First-principles data

DFT-r2SCAN gives a neutral aluminum-site vacancy in Fe₅GaAl₂ (#139) (32-atom host supercell) (remark: doubtful: it relaxed to a cell whose proportions differ from the given one's by over 8%) a density of states within about 0.4 eV of the Fermi level of 0.626 states/eV per atom, a spin polarisation near the Fermi level of -42.01 %, a net spin moment of the cell of 49.19 μB and a largest spin moment on one atom of 2.741 μB.

DFT-r2SCAN predicts that SnSi₅ (#156) has a density of states within about 0.4 eV of the Fermi level of 0.083 states/eV per atom.

DFT-r2SCAN predicts that a neutral molybdenum-site vacancy (next to 10 Mo and 4 Ta) in TaMo₂ (#123) (24-atom host supercell) has a density of states within about 0.4 eV of the Fermi level of 0.658 states/eV per atom.

optB88-vdW gives La₄PoTe₃ (#221) a density of states within about 0.4 eV of the Fermi level of 0.791 states/eV per atom.